Simulation summary

Calculations on MoCp2Cl2 adsorbed on Mo(110) with detailed balance with unit sticking on RPBE//rev-vdW-DF2 (remark: the same calculation in rev-vdW-DF2 missed its lab check on binding energies; some starts fell apart, so it may be short-lived) yield a log10 k_des (s⁻¹) at 200 °C of 6.5, a log10 k_des (s⁻¹) at 300 °C of 8.5 and a log10 k_des (s⁻¹) at 400 °C of 9.8.